Simulation summary

| compound | symmetry | case | theory | result |
|---|---|---|---|---|
| hexagonal LaOs3Si2 | P6/mmm, #191 | +2% strain applied along the [11-20] axis | PET-OMat-S (machine-learned potential) | strain-induced change in total energy 3.558 meV/atom; tension-positive uniaxial stress 3.357 GPa |
| tetragonal Ni2AlSb | P4mm, #99 | under biaxial strain of +3% in the (100) plane | DFT (PBE) | mean atomic volume 15.1 A^3/atom |
| monoclinic ordered Ga0.75Al0.25P0.25As0.75 | Pm, #6 | - | DFT (PBEsol) | mean atomic volume 22.1 A^3/atom |
| BaSr2Ge3O9 | P4/mmm | - | MACE-MPA-0 (machine-learned potential) | compression modulus 160 GPa |